Task: estimate the HSE12s result for a 2D form of platinum diselenide [R-3m, no. 166] (1-layer slab).
Answer: theoretical smallest direct gap 2.251 eV

Task: estimate the PBEsol+D3(BJ) result for a neutral vacant O site (Va_O) in magnesium orthogermanate [Fddd, no. 70] (28 atoms per supercell, pure elements as reference) (remark: doubtful: it includes the strain energy of another functional's geometry).
Answer: formation energy 3.80 eV

Task: estimate the GGA-PBEsol result for a neutral Sc vacancy in ScMnPt2 [P4/mmm] (32-atom cell).
Answer: density of states within about 0.4 eV of the Fermi level 0.467 states/eV per atom, spin polarisation near the Fermi level -60.88 %, net spin moment of the cell 33.23 μB and largest spin moment on one atom 3.820 μB

Q: What does r²SCAN give for the (110) surface of CaPd2Sb [Pnma] (7.8 Å film)?
A: The density of states within about 0.2 eV of the Fermi level is 0.557 states/eV per atom.

Q: What does DSH give for Ga at the Zn position (Ga_Zn) in Mg2HgZnTe4 [P-4m2, no. 115] (1 of 4 replaced) (remark: doubtful)?
A: The theoretical widest gap near the Fermi level is 1.007 eV and the net spin moment of the cell is 1 μB.

Q: What does r²SCAN give for VFe4AlSi2(11-20) surface [R-3m, no. 166] (9.8 Å thick)?
A: The mean distance to the nearest neighbour is 2.360 Å, the distance between the film's outermost nuclei is 8.131 Å and the shortest distance between two atoms is 2.307 Å.

Task: estimate the HSEsol result for the (001) surface of CaAuAl2 [Cmcm] (3.5 Å film).
Answer: density of states within about 0.2 eV of the Fermi level 0.626 states/eV per atom

Q: What does DFT-LDA give for Sc2Zr2SeS5 [Pm, no. 6] (remark: doubtful: it includes the strain energy of another functional's geometry)?
A: The energy of mixing from ScZrSe3 and ScZrS3 in the P-6c2 structure is 2.064 meV/atom.